First-principles data

Q: What does r²SCAN+rVV10 give for a freestanding (100)-oriented tetragonal ZrO$_2$ (P42/nmc) thin film with a thickness of 16 cation layers (indexed on a 3.6 × 3.6 × 5.2 Å cell, bare) (remark: not checked against measurements; the k-mesh can miss a band edge)?
A: The ionization energy averaged over both surfaces is 5.88 eV, the average electron affinity (EA) of the top and bottom surfaces is 1.92 eV and the theoretical band-gap energy (counting any surface states) is 3.95 eV.

Q: What does one-shot HSE06 on r²SCAN+rVV10 orbitals and geometries give for a substrate-free HfO$_2$ film 6 cation layers thick, cut parallel to the (001) plane of the monoclinic P21/c crystal (2×1 cell, bare, doped with 1 Si for Hf per 53 Å² cell, dopants in the second cation layer) (remark: not checked against measurements; the k-mesh can miss a band edge)?
A: The dopant-side surface ionization potential is 7.95 eV, the energy from the valence band maximum to the vacuum level at the far face is 8.18 eV, the depth of the conduction band minimum below the vacuum level of the face near the dopants is 2.54 eV, the electron affinity E$_{ea}$ of the film face away from the dopants is 2.77 eV and the theoretical band-gap energy (counting any surface states) is 5.41 eV.

Q: What does HSE06 on r²SCAN+rVV10 geometries give for a freestanding (112)-oriented tetragonal HfO$_2$ (P42/nmc) thin film with a thickness of 8 cation layers (indexed on a 3.6 × 3.6 × 5.2 Å cell, with 1 × (O added as a peroxide) on each face per 36 Å² cell) (remark: this method missed its lab check; the k-mesh can miss a band edge)?
A: The E$_{vac}$ − E$_{VBM}$(bulk) on the side with the higher vacuum level is 9.41 eV and the IE from the bulk valence band edge (lower-E$_{vac}$ face) is 8.28 eV.

Q: What does one-shot HSE06 on r²SCAN+rVV10 orbitals and geometries give for a substrate-free Hf$_{0.5}$Zr$_{0.5}$O$_2$ film 8 cation layers thick, cut parallel to the ($\bar{1}$11) plane of the monoclinic P21/c crystal (Hf and Zr in alternate planes, in-plane lattice relaxed, with areas as cut, bare) (remark: this method missed its lab check; the k-mesh can miss a band edge)?
A: The E$_{vac}$ − E$_{VBM}$(bulk) on the side with the higher vacuum level is 7.97 eV and the IE from the bulk valence band edge (lower-E$_{vac}$ face) is 7.92 eV.

Task: estimate the HSE06 on r²SCAN+rVV10 geometries result for an isolated slab of 6 cation layers cleaved from bulk brookite TiO$_2$ parallel to (100) (indexed on a 9.2 × 5.4 × 5.1 Å cell, with 4 H2O taken up on each face per 28 Å² cell) (remark: this method missed its lab check; some molecules are loosely bound and turn easily; sensitive to the arrangement of H; the k-mesh can miss a band edge).
Answer: ionisation energy from the bulk band edge (mean of both faces) 7.38 eV

Task: estimate the r²SCAN+rVV10 result for a freestanding corundum-type Al$_2$O$_3$ (α phase, R$\bar{3}$c) nanosheet with (0001) faces and a thickness of 7 cation layers (indexed on a 4.8 × 4.8 × 13.0 Å cell, 2×2 cell, bare) (remark: not checked against measurements; the k-mesh can miss a band edge).
Answer: ionization energy averaged over both surfaces 6.64 eV, average electron affinity (EA) of the top and bottom surfaces 1.25 eV and theoretical band-gap energy (counting any surface states) 5.40 eV

Task: estimate the one-shot HSE06 on r²SCAN+rVV10 orbitals and geometries result for an unsupported w-ZnO(0001) film (P6_3mc, 3 cation layers) (2×2 cell, with 2 × (OH⁻ added on the positive face and H⁺ added on the negative face) per 36 Å² cell) (remark: not checked against measurements; sensitive to the arrangement of H; the k-mesh can miss a band edge).
Answer: ionisation energy E$_I$ on the P+ side 5.25 eV, VBM depth below the vacuum level of the negative polar face 6.08 eV, EA (positive polar face) 2.25 eV, χ (P⁻ surface) 3.08 eV and theoretical band-gap energy (counting any surface states) 3.01 eV

Task: estimate the r²SCAN+rVV10 result for an unsupported (100) nanosheet of 5 cation layers taken from cubic rock-salt MgO (Fm-3m) (bare) (remark: the same calculation in HSE06 missed its lab check; the k-mesh can miss a band edge).
Answer: ionisation energy from the bulk band edge (mean of both faces) 5.46 eV

Task: estimate the HSE06 on r²SCAN+rVV10 geometries result for a free-standing (01-11) film of 3 cation layers cut from hexagonal (P-3m1) La2O3 (indexed on a 3.9 × 3.9 × 6.1 Å cell, bare) (remark: not checked against measurements; the k-mesh can miss a band edge).
Answer: ionization energy averaged over both surfaces 5.60 eV, average electron affinity (EA) of the top and bottom surfaces 1.08 eV and theoretical band-gap energy (counting any surface states) 4.52 eV

Q: What does one-shot HSE06 on r²SCAN+rVV10 orbitals and geometries give for a free-standing (10-10) film of 6 cation layers cut from wurtzite (P63mc) GaN (in-plane lattice relaxed, with areas as cut, bare) (remark: this method missed its lab check; the k-mesh can miss a band edge)?
A: The ionisation energy from the bulk band edge (mean of both faces) is 6.59 eV.